Simulation summary

BLYP gives Pt2Si [Pnma] a density of states within about 0.4 eV of the Fermi level of 0.152 states/eV per atom.

r2SCAN predicts that YSc4N5 [I4/m] has a volume of 12 Å³/atom.